Calculated properties

Task: estimate the HSE06 result for Ba2BiLiSe (P63/mmc, no. 194).
Answer: computed smallest valence-to-conduction band separation at the same k-point 1.90 eV and computed E_g^SOC 0.71 eV

Task: estimate the NEVPT2 result for O8Ti3Zn2 (R-3m, no. 166).
Answer: E(³T_2) of Ni²⁺ 1.34 eV, E(³T_1(F)) of Ni²⁺ 2.22 eV and E(³T_1(P)) of Ni²⁺ 3.76 eV

Q: What does HSE06, as a correction to r2SCAN+rVV10 give for In2SSe(0001) surface (P3m1, no. 156) (remark: from the mean of two unlike faces)?
A: The IP (HSE06) is 5.15 eV and the depth of the HSE06 conduction band edge below the vacuum level at the most stable surface is 4.21 eV.

Task: estimate the r2SCAN result for CsHf12N15 (P-62m).
Answer: ρ_calc 9.76 g/cm^3, energy above the convex hull of competing phases 131 meV/atom, cohesive energy 7.01 eV/atom and density of states at the Fermi level 0.26 per eV per atom

Task: estimate the HSE06 result for AgK5O2S (P4/mmm, no. 123).
Answer: computed smallest valence-to-conduction band separation at the same k-point 3.00 eV and computed E_g^SOC 2.90 eV

Q: What does r2SCAN give for OPbTi2 (Cmcm, no. 63)?
A: The magnetization M is 0.00 Bohr magnetons per atom.

Q: What does HSEsol give for Hf4N4PoTe (P2/c, no. 13)?
A: The volume is 18.4 Å^3/atom.

Task: estimate the r2SCAN result for As5Sc6Se(01-111) surface (R3m, no. 160).
Answer: E_ad (intact NH3, r2SCAN) -1.51 eV

Q: What does LDA give for BiGeNi5 (I4/mmm, no. 139)?
A: The bulk elastic modulus is 168 GPa.

Task: estimate the PBEsol result for dilute-limit Cu incorporation in NZr (P63/mmc, no. 194).
Answer: copper heat of solution 2.02 eV, enthalpy of solution of Cu at saturation 2.02 eV, relaxation volume of the Cu solute -1.9 Å^3 and change in heat of solution ΔH_sol on going from the elemental reference to saturation 0.00 eV

Task: estimate the r2SCAN result for Ba3Br2O8TeTl4V2 (P-3m1, no. 164).
Answer: computed energy gap 1.15 eV

Task: estimate the r2SCAN result for F5Na2Y (Cmcm, no. 63).
Answer: bulk elastic modulus 51 GPa

Q: What does r2SCAN give for rhombohedral Y2Fe17 (R-3m)?
A: The volume is 13.7 Å^3/atom.

Q: What does r2SCAN give for BaO6TeZr (P312, no. 149)?
A: The volume is 16.2 Å^3/atom.

Task: estimate the r2SCAN+rVV10 result for CaLa2O6Sn(112) surface (P21/c, no. 14).
Answer: E_surf 1.31 J m-2

Task: estimate the r2SCAN+rVV10 result for Ge (P2/m, no. 10).
Answer: magnetization M 0.00 Bohr magnetons per atom